Simulation summary

Q: What does PBEsol give for a (1 0 0)-oriented Cs2 Cu1 Nb1 Se4 surface (Fddd) (7.1 Å film)?
A: The mean distance to the closest neighbouring atom is 2.651 Å, the slab thickness between the outermost nuclei is 6.101 Å and the closest atom–atom distance is 2.274 Å.

Task: estimate the r2SCAN result for a (1 1 1)-oriented L12 HfRh3 surface (11.2 Å film).
Answer: mean distance to the closest neighbouring atom 2.709 Å, slab thickness between the outermost nuclei 8.936 Å and closest atom–atom distance 2.670 Å

Task: estimate the PBE result for the (11-20) surface of GaIn3As4 (R3m) (4.3 Å film).
Answer: mean distance to the closest neighbouring atom 2.554 Å, slab thickness between the outermost nuclei 2.817 Å and closest atom–atom distance 2.431 Å

Task: estimate the PBE result for a (11-20)-oriented Ga1 In1 N2 surface (P3m1) (5.1 Å film).
Answer: mean distance to the closest neighbouring atom 1.960 Å, slab thickness between the outermost nuclei 3.656 Å and closest atom–atom distance 1.864 Å

Q: What does PBEsol give for a (0 0 1)-oriented O3 Sn1 Zn1 surface (C2/m) (17.6 Å film)?
A: The mean distance to the closest neighbouring atom is 1.949 Å, the slab thickness between the outermost nuclei is 16.43 Å and the closest atom–atom distance is 1.867 Å.

Task: estimate the PBEsol result for a (11-20)-oriented Be3 S2 Se2 Zn1 surface (R3m) (5.4 Å film).
Answer: mean distance to the closest neighbouring atom 2.122 Å, slab thickness between the outermost nuclei 4.401 Å and closest atom–atom distance 2.016 Å

Q: What does PBE+D3(BJ) give for a freestanding sheet of Hf1 S3 Se1 Zr1 (Pm) (2 layers)?
A: The mean distance to the closest neighbouring atom is 2.561 Å, the separation of the outermost nuclei along the surface normal is 8.959 Å and the mean spacing of neighbouring layers is 5.875 Å.

Q: What does PBEsol give for a freestanding sheet of Pb2 S1 Se3 Sn2?
A: The mean distance to the closest neighbouring atom is 2.690 Å, the separation of the outermost nuclei along the surface normal is 2.819 Å, the a-axis length is 6.014 Å, the average distance between each S atom and its closest neighbour is 2.636 Å and the average distance between each Se atom and its closest neighbour is 2.708 Å.